Task: estimate the transition-state theory on r2SCAN+rVV10 result for dicarbonyl(cyclopentadienyl)(ethyl)ruthenium adsorbed on a full inhibitor layer of (dimethylamino)trimethylsilane (bound by SiMe3(NMe2) + H* → SiC3H9* + C2H7N; 2.8 per nm²) on amorphous SiO₂ with 4.1×10¹⁴ OH/cm² (1.45 nm² cell) (remark: not checked against measurements; one patch of a glass that a learned potential made; the slab has a lower form; with estimated vibrations).
Answer: log10 of the rate coefficient for molecular desorption in s⁻¹ at 150 °C 12.1